| compound | system | functional | remark | E_vac − E_CBM(bulk) at the positive polar face [eV] | Eea relative to the bulk conduction-band edge (negatively polarised face) [eV] |
|---|---|---|---|---|---|
| substrate-free HfO₂ film with a thickness of 8 cation layers, cut parallel to the (011) plane of the polar Pca21 crystal | polar axis ∥ c, double-sided NH₃ adsorption at 1 per 37 Å² per face | one-shot HSE06 on r2SCAN+rVV10 orbitals and geometries | not checked against measurements; it may have no barrier to the lower form; sensitive to the arrangement of H; only metastable; the k-mesh can miss a band edge | -0.06 | 2.35 |